With r2SCAN, we obtain for a Si dangling bond with three N back-bonds plus an added F atom near the interface between Si₃N₄ and the polar faces of Al₀.₂₅Ga₀.₇₅N (N-face (0001̄) Al₀.₂₅Ga₀.₇₅N/a-Si₃N₄ interface 2, 5.1 Å into the Si₃N₄) (remark: one site in one model; the site was built around H, so may be tight; a lower structure may be missing; not checked against measurements) a binding energy with respect to atomic F (positive = exothermic binding), q = 0 → 0 of 6.69 eV, a F binding energy Eb (free-atom reference, EF at the Al₀.₂₅Ga₀.₇₅N VBM, positive = bound) of 5.47 eV, a F binding energy relative to the gas-phase atom (positive when bound, EF midway between the VBM and CBM of Al₀.₂₅Ga₀.₇₅N) of 6.69 eV and a binding energy relative to an isolated F atom with the Fermi level at the conduction band minimum of Al₀.₂₅Ga₀.₇₅N (positive = bound) of 6.44 eV.

With HSE06 (partly with r2SCAN force constants) + T-matrix and Boltzmann transport, we obtain for a Zr dopant on a Mg site in magnesium oxide MgO (space group #225) (charge state +1, 1 unpaired electron, free-carrier scattering neglected, defect concentration 1 × 10²⁰ cm⁻³) (remark: the same calculation in r2SCAN missed its lab check on dopants that give free carriers; the defect's scattering is probably a little low; leaves out scattering by the defect's spin or reorientation) a lattice thermal conductivity κL at 300 K for a boundary mean free path of 20 nm of 16.1 W m⁻¹ K⁻¹, a lattice thermal conductivity κL at 300 K for a boundary mean free path of 100 nm of 24.1 W m⁻¹ K⁻¹ and a lattice thermal conductivity κL at 300 K for a boundary mean free path of 1000 nm of 31.9 W m⁻¹ K⁻¹.

With r2SCAN, we obtain for a pair made of an Y dopant on a Sn site and an In dopant on a Sn site in alpha-SnO (space group #129) (charge 0, atom: O with 3 Sn at 2.20 to 2.21 Å and 1 In at 2.34 Å, 2.3 Å from the defect) an O Bader charge q (ground state) of -1.31 e and a change in O Bader charge relative to the perfect crystal of 0.01 e.

Calculations on the oxidative addition IrCl(CO)₃(g) + HI(g) → IrHClI(CO)₃(g) with ωB97M-V//ωB97X-D3(BJ) (remark: this method missed its lab check on activation energies) yield an enthalpy barrier at 298 K with respect to the free reactants on the singlet potential energy surface of 28.6 kJ/mol.